First-principles data

Within PET-MAD-S 1.6 (machine-learned potential), triclinic Pt₅Se₃S in P1 is found to have a bulk modulus of 139 GPa.

Within PBEsol, tetragonal zirconium niobium antimonide Zr₂NbSb in P4/mmm is found to have a bulk modulus of 130 GPa.